Simulation summary

MN12-L gives BaGeAs2O8 (C2/m) a calculated band gap of 3.7 eV.
LDA predicts that RuAl3 (P6_3/mmc) ((11-20)-plane biaxial strain: -1%) has a calculated band gap of 0.0 eV.